Simulation summary

A surface As atom (bonded to H and 3 Ga; 0.4 Å below the adsorbate-free surface's top heavy atom) beside the adsorbed product of the step H2S → SH* + H* (H2S dissociates at a bond to H) on GaAs(110) (clean surface) (adsorbed at an areal density of 0.74/nm²) was studied in r2SCAN ΔSCF on r2SCAN+rVV10 geometries (remark: its lab check passed, but had no case like this; its calibration, in a metal, may not carry over; the product may have lower forms), where its As 3d5/2 BE (vs. E<sub>vac</sub> of the adsorbate-free surface, one-point calibration to experiment) equals 46.32 eV.